DFT results

Q: What does r2SCAN give for Rh1 Ti2 W2 in I4/mmm, #139?
A: The field gradient Vzz (Ti) is -0.05 ×10²¹ V/m², the field gradient's asymmetry (Ti) is 0.00, the quadrupole coupling size (Ti) is 0.310 MHz, the highest NQR line (Ti) is 0.066 MHz, the field gradient Vzz (W) is 10.3 ×10²¹ V/m² and the field gradient's asymmetry (W) is 0.00.

Task: estimate the r2SCAN result for Rh1 Y1 in Cmcm, #63.
Answer: field gradient Vzz (Y) 1.64 ×10²¹ V/m², field gradient's asymmetry (Y) 0.75, field gradient Vzz (Rh) 4.70 ×10²¹ V/m² and field gradient's asymmetry (Rh) 0.04

Task: estimate the r2SCAN result for Fe1 P1 Pd1 Sr1 in P4/nmm, #129.
Answer: field gradient Vzz (Sr) -6.45 ×10²¹ V/m², field gradient's asymmetry (Sr) 0.01, quadrupole coupling size (Sr) 47.5 MHz, highest NQR line (Sr) 7.92 MHz, field gradient Vzz (Fe) 1.47 ×10²¹ V/m² and field gradient's asymmetry (Fe) 0.73

Task: estimate the r2SCAN result for Fe4 Ga3 V1 in Fmmm, #69.
Answer: field gradient Vzz (V) 0.98 ×10²¹ V/m², field gradient's asymmetry (V) 0.40, quadrupole coupling size (V) 1.23 MHz, highest NQR line (V) 0.259 MHz, field gradient Vzz (Fe) -2.80 ×10²¹ V/m² and field gradient's asymmetry (Fe) 0.60

Task: estimate the r²SCAN+rVV10 result for Cs1 I6 Mg1 Y1 in P312, #149.
Answer: field gradient Vzz (Mg) -0.123 ×10²¹ V/m², field gradient's asymmetry (Mg) 0.00, quadrupole coupling size (Mg) 0.593 MHz, highest NQR line (Mg) 0.178 MHz, field gradient Vzz (I) -16.7 ×10²¹ V/m² and field gradient's asymmetry (I) 0.24

Task: estimate the r²SCAN+rVV10 result for C6H10Cl2N2 in C2/c.
Answer: field gradient Vzz (N) 3.01 ×10²¹ V/m², field gradient's asymmetry (N) 0.18, quadrupole coupling size (N) 1.49 MHz, highest NQR line (N) 1.18 MHz, field gradient Vzz (Cl) -3.23 ×10²¹ V/m² and field gradient's asymmetry (Cl) 0.43

Task: estimate the r2SCAN result for Ag2 Ge1 O6 Te1 in R3, #146.
Answer: field gradient Vzz (Ge) 1.34 ×10²¹ V/m², field gradient's asymmetry (Ge) 0.00, quadrupole coupling size (Ge) 6.36 MHz, highest NQR line (Ge) 1.06 MHz, field gradient Vzz (Te) 3.37 ×10²¹ V/m² and field gradient's asymmetry (Te) 0.00

Q: What does r2SCAN give for Fe1 Zr3 in C2/m, #12?
A: The field gradient Vzz (Fe) is 4.26 ×10²¹ V/m² and the field gradient's asymmetry (Fe) is 0.30.

Q: What does r2SCAN give for C2 Ge1 V3 in P6_3/mmc, #194?
A: The field gradient Vzz (Ge) is -18.7 ×10²¹ V/m², the field gradient's asymmetry (Ge) is 0.01, the quadrupole coupling size (Ge) is 88.6 MHz, the highest NQR line (Ge) is 14.8 MHz, the field gradient Vzz (C) is 0.27 ×10²¹ V/m² and the field gradient's asymmetry (C) is 0.05.

Task: estimate the r²SCAN+U result for RbCrUO6 in P21/c.
Answer: field gradient Vzz (Rb) -3.58 ×10²¹ V/m², field gradient's asymmetry (Rb) 0.52, quadrupole coupling size (Rb) 11.5 MHz, highest NQR line (Rb) 6.02 MHz, field gradient Vzz (Cr) 10.5 ×10²¹ V/m² and field gradient's asymmetry (Cr) 0.08

Task: estimate the r2SCAN result for Bi2 Ca1 F8 in I4/mmm, #139.
Answer: field gradient Vzz (Ca) -1.31 ×10²¹ V/m², field gradient's asymmetry (Ca) 0.00, quadrupole coupling size (Ca) 1.29 MHz, highest NQR line (Ca) 0.277 MHz, field gradient Vzz (Bi) 7.62 ×10²¹ V/m² and field gradient's asymmetry (Bi) 0.00

Task: estimate the r2SCAN result for Ir1 Ni2 in I4/mmm, #139.
Answer: field gradient Vzz (Ni) -2.21 ×10²¹ V/m², field gradient's asymmetry (Ni) 0.00, quadrupole coupling size (Ni) 8.67 MHz and highest NQR line (Ni) 4.33 MHz

Task: estimate the r2SCAN result for C1 Ni6 Sc2 in Fm-3m, #225.
Answer: field gradient Vzz (Sc) 0.00 ×10²¹ V/m², field gradient Vzz (Ni) -0.75 ×10²¹ V/m², field gradient's asymmetry (Ni) 0.00, quadrupole coupling size (Ni) 2.95 MHz, highest NQR line (Ni) 1.48 MHz and field gradient Vzz (C) 0.00 ×10²¹ V/m²

Task: estimate the r²SCAN+U result for Al1 Cs1 Cu1 F6 in Imma, #74.
Answer: field gradient Vzz (Cs) 3.97 ×10²¹ V/m², field gradient's asymmetry (Cs) 0.14, quadrupole coupling size (Cs) 0.329 MHz, highest NQR line (Cs) 0.070 MHz, field gradient Vzz (Cu) 30.3 ×10²¹ V/m² and field gradient's asymmetry (Cu) 0.04

Q: What does r2SCAN give for Ca2 Ir1 Zn1 in Amm2, #38?
A: The field gradient Vzz (Zn) is -7.96 ×10²¹ V/m², the field gradient's asymmetry (Zn) is 0.49, the quadrupole coupling size (Zn) is 23.5 MHz and the highest NQR line (Zn) is 6.75 MHz.

Q: What does r2SCAN give for Mg5ZrPd6 in Immm?
A: The field gradient Vzz (Zr) is -1.95 ×10²¹ V/m², the field gradient's asymmetry (Zr) is 0.32, the quadrupole coupling size (Zr) is 8.29 MHz and the highest NQR line (Zr) is 2.44 MHz.

Q: What does r²SCAN+rVV10 give for Ag2 Hg1 S1 Sn1 Te3 in Cm, #8?
A: The field gradient Vzz (Ag) is -6.54 ×10²¹ V/m², the field gradient's asymmetry (Ag) is 0.64, the field gradient Vzz (Sn) is 1.80 ×10²¹ V/m², the field gradient's asymmetry (Sn) is 0.90, the field gradient Vzz (S) is 10.6 ×10²¹ V/m² and the field gradient's asymmetry (S) is 0.26.

Q: What does r2SCAN give for In3 Ti4 Zn1 in P4/mmm, #123?
A: The field gradient Vzz (Zn) is -4.95 ×10²¹ V/m², the field gradient's asymmetry (Zn) is 0.00, the quadrupole coupling size (Zn) is 14.6 MHz and the highest NQR line (Zn) is 4.38 MHz.

Q: What does r²SCAN+rVV10 give for Au2 Ba1 Sb2 in P2_1/m, #11?
A: The field gradient Vzz (Ba) is 1.73 ×10²¹ V/m², the field gradient's asymmetry (Ba) is 0.57, the quadrupole coupling size (Ba) is 9.85 MHz and the highest NQR line (Ba) is 5.18 MHz.

Q: What does r²SCAN+rVV10 give for C5H9NOS in P2_1/c, #14?
A: The field gradient Vzz (O) is 15.9 ×10²¹ V/m², the field gradient's asymmetry (O) is 0.64, the quadrupole coupling size (O) is 9.86 MHz, the highest NQR line (O) is 2.77 MHz, the field gradient Vzz (N) is -7.10 ×10²¹ V/m² and the field gradient's asymmetry (N) is 0.31.

Q: What does r2SCAN give for Mn2Co4Zn3 in P-3m1?
A: The field gradient Vzz (Mn) is 1.59 ×10²¹ V/m², the field gradient's asymmetry (Mn) is 0.00, the quadrupole coupling size (Mn) is 12.7 MHz and the highest NQR line (Mn) is 3.80 MHz.

Q: What does r2SCAN give for Ba1 O2 Zn1 in Pna2_1, #33?
A: The field gradient Vzz (Ba) is -7.91 ×10²¹ V/m², the field gradient's asymmetry (Ba) is 0.61, the quadrupole coupling size (Ba) is 45.1 MHz, the highest NQR line (Ba) is 23.9 MHz, the field gradient Vzz (Zn) is -2.55 ×10²¹ V/m² and the field gradient's asymmetry (Zn) is 0.12.

Task: estimate the r²SCAN+rVV10 result for Cd2 Ga1 Na1 Te4 in I-42m, #121.
Answer: field gradient Vzz (Ga) 0.158 ×10²¹ V/m², field gradient's asymmetry (Ga) 0.00, quadrupole coupling size (Ga) 0.653 MHz, highest NQR line (Ga) 0.326 MHz, field gradient Vzz (Te) -31.4 ×10²¹ V/m² and field gradient's asymmetry (Te) 0.58

Task: estimate the r²SCAN+rVV10 result for C3H4ON2S in P-1.
Answer: field gradient Vzz (O) -14.6 ×10²¹ V/m², field gradient's asymmetry (O) 0.27, quadrupole coupling size (O) 9.02 MHz, highest NQR line (O) 2.67 MHz, field gradient Vzz (S) 20.1 ×10²¹ V/m² and field gradient's asymmetry (S) 0.69

Task: estimate the r2SCAN result for WC-type NbN.
Answer: field gradient Vzz (Nb) 0.33 ×10²¹ V/m², field gradient's asymmetry (Nb) 0.00, quadrupole coupling size (Nb) 2.54 MHz, highest NQR line (Nb) 0.423 MHz, field gradient Vzz (N) -0.22 ×10²¹ V/m² and field gradient's asymmetry (N) 0.00

Q: What does r2SCAN give for B4 F2 Nd4 O11 in C2/c, #15?
A: The field gradient Vzz (F) is -2.29 ×10²¹ V/m² and the field gradient's asymmetry (F) is 0.52.

Q: What does r²SCAN+rVV10 give for C3H7NO2 in P2_12_12_1, #19?
A: The field gradient Vzz (N) is -3.23 ×10²¹ V/m², the field gradient's asymmetry (N) is 0.90, the quadrupole coupling size (N) is 1.60 MHz and the highest NQR line (N) is 1.56 MHz.

Q: What does r²SCAN+rVV10 give for At2 Cl1 in C2, #5?
A: The field gradient Vzz (Cl) is -18.1 ×10²¹ V/m², the field gradient's asymmetry (Cl) is 0.94, the quadrupole coupling size (Cl) is 35.8 MHz and the highest NQR line (Cl) is 20.4 MHz.

Task: estimate the r²SCAN+rVV10 result for Ca2MgAs2 in Cmc21.
Answer: field gradient Vzz (Mg) 0.92 ×10²¹ V/m², field gradient's asymmetry (Mg) 0.77, quadrupole coupling size (Mg) 4.45 MHz and highest NQR line (Mg) 1.22 MHz

Q: What does r2SCAN give for RbCON4H in P-1, #2?
A: The field gradient Vzz (Rb) is -3.44 ×10²¹ V/m², the field gradient's asymmetry (Rb) is 0.13, the quadrupole coupling size (Rb) is 11.1 MHz, the highest NQR line (Rb) is 5.57 MHz, the field gradient Vzz (C) is 1.71 ×10²¹ V/m² and the field gradient's asymmetry (C) is 1.

Q: What does r2SCAN give for Mg1 Pd3 Zn3 in R-3m, #166?
A: The field gradient Vzz (Mg) is 2.46 ×10²¹ V/m², the field gradient's asymmetry (Mg) is 0.00, the quadrupole coupling size (Mg) is 11.9 MHz, the highest NQR line (Mg) is 3.56 MHz, the field gradient Vzz (Pd) is 9.17 ×10²¹ V/m² and the field gradient's asymmetry (Pd) is 0.13.

Q: What does r2SCAN give for Hf1 Mg2 Sc1 in P4mm, #99?
A: The field gradient Vzz (Sc) is 0.54 ×10²¹ V/m², the field gradient's asymmetry (Sc) is 0.00, the quadrupole coupling size (Sc) is 2.86 MHz, the highest NQR line (Sc) is 0.613 MHz, the field gradient Vzz (Hf) is 12.6 ×10²¹ V/m² and the field gradient's asymmetry (Hf) is 0.00.